DFT results

LiAlC (space group F-43m) was studied in r²SCAN, where its shear modulus equals 146 GPa and its Young's modulus equals 323 GPa. Li3MgScZrN4 (space group Cm) was studied in r²SCAN, where its formation energy equals -1.28 eV/atom. Ni6GaGe2Sb (space group P3m1, No. 156) was studied in r²SCAN, where its volume equals 13.3 Å³/atom. Within r2SCAN+rVV10, BaLa7SbAs5S2 (space group Pmma, No. 51) is found to have a shear modulus of 40 GPa and a Young's modulus of 99 GPa. A (111) slab of PrRhGe2 (space group Cmcm, No. 63) was studied in r²SCAN (remark: on (111), nearest to Rh), where its energy of CH4's fragments side by side in r2SCAN equals 0.71 eV. Within r2SCAN+rVV10, Li3Sb(OH)6Cl2 (space group R-3m, No. 166) is found to have a density of 2.79 g/cm³, an energy above competing phases of 29 meV/atom and a cohesive energy of 3.82 eV/atom. K2CuPO4 (space group C2/m, No. 12) was studied in the study of doping limits (r2SCAN, against HSE06's band edges), where its n-type doping limit below the conduction-band bottom equals 2.50 eV. LiNbN2 (space group I-42d, No. 122) was studied in r²SCAN, where its density equals 4.05 g/cm³ and its cohesive energy equals 5.44 eV/atom.